Fe6Ga2B [P-62m], (21-30) surface; r2SCAN; surface energy: 2.03 J m⁻²
10H-ZnS [P63mc]; Boltzmann equation in the hybrid HSE06; wave-like tunneling fraction of κ_L at 300 K from the Boltzmann transport equation with HSE06: 1.70 %; highest-to-lowest directional ratio of lattice thermal conductivity κ_l at 300 K obtained by solving the BTE with HSE06: 1.34; lattice contribution to the thermal conductivity at 300 K, minimized over direction (Boltzmann equation, HSE06 hybrid functional): 22.40 W m⁻¹ K⁻¹; average phonon linewidth-to-frequency ratio at 300 K from the Boltzmann transport equation with HSE06: 1.92 %; orientationally averaged κ_ph at T = 300 K from the BTE with HSE06 force constants: 27.42 W m⁻¹ K⁻¹; isotropically averaged κ_ph for 20 nm grains at 300 K at the HSE06 level: 3.8 W m⁻¹ K⁻¹ [experiment: ZnS (phase not stated): thermal conductivity 0.26 W/(cm K) (300 K)]
NdSb3Te6 [P21/m], (001) surface plane; r²SCAN+rVV10; surface energy: 0.30 J m⁻²
WCo7 [P-6m2]; PBEsol; average current spin polarisation with electron–phonon scattering alone: 15 %; maximum spin polarization of the phonon-limited current over all directions: 29 %; abs(mean current spin polarization), e–ph scattering only: 15 %; phonon-limited resistivity along the most conductive direction at 300 K: 22.87 uOhm cm